We ran LDA on cubic titanium nitride (space group Fm-3m, no. 225) (using the ZrN cell parameters) (remark: without LO-TO splitting) and found that its highest-frequency Γ mode without LO–TO splitting is 279 cm-1.